We ran LAK on r²SCAN geometries on an O atom (bonded to 2 In, 1 Ga and 1 Zn; 3.73 Å from the defect) at an O vacancy (charge 0; the missing O was bonded to 1 In, 1 Ga and 1 Zn; nearest metals In at 1.7 Å, Zn at 2.0 Å, Ga at 2.1 Å, Zn at 2.8 Å and Ga at 3.1 Å) in amorphous InGaZnO4 (cooled at 3 K/ps) (remark: such values missed their lab check; a learned potential made the glass; it may ionize in a larger cell) and found that its quadrupole coupling C_Q of ¹⁷O is 2.92 MHz.